DFT results

trigonal WRuAl in P3₁12, #151 (at the lattice parameters of WCuAl) was studied in DFT (r2SCAN), where its density of states within about 0.2 eV of the Fermi level equals 0.649 states/eV per atom.

Within PET-OMat-S (machine-learned potential), hexagonal La₂PdNiSb₂ in P6̄m2, #187 is found to have a volume of 24.8 Å³ per atom.

tetragonal Pb₂AlNbO₆ in I4/m, #87 was studied in optPBE-vdW, where its electron effective mass equals 0.64 electron masses.

Zr3V2NbN6 in P3m1 was studied in MACE-MPA-0 (machine-learned potential), where its shear modulus (Hill average) equals 102.5 GPa, its Young's modulus (Hill average) equals 269.2 GPa, its elastic constant C11 equals 372.9 GPa, its elastic constant C12 equals 167.9 GPa, its elastic constant C13 equals 185.2 GPa and its elastic constant C33 equals 346.4 GPa.

Within SevenNet-0 (machine-learned potential), tetragonal AgAcPH in P4/nmm, #129 ([100]–[001] shear strain: +2.4%) (remark: without LO-TO splitting) is found to have a highest zone-center phonon of 917 cm⁻¹.

Within hybrid DFT (HSE06), tetragonal ScAu₂Sn in P4/mmm, #123 is found to have an elastic constant C13 of 87.85 GPa, an elastic constant C33 of 144.1 GPa, an elastic constant C44 of 38.86 GPa, a Poisson's ratio (Hill average) of 0.354, a longitudinal speed of sound in a polycrystal of 3.578 km/s and a transverse speed of sound in a polycrystal of 1.703 km/s.

HfSSe in P3m1 (+1% biaxial strain in the (0001) plane) was studied in HSE12s, where its theoretical smallest direct gap equals 1.955 eV.

Within DFT (r2SCAN), orthorhombic Ti₂Cr in Cmcm, #63 (at 8 gigapascals) is found to have a density of states within about 0.2 eV of the Fermi level of 1.261 states/eV per atom.